Computed values

Sn diffusion in Rh (bulk)
functional: r2SCAN
remark: this method missed its lab check
ΔE_sub of Sn relative to the most stable Sn state there: 0.00 eV
energy difference between the substitutional Sn–vacancy pair on Rh sites and the most stable state of Sn there: 1.50 eV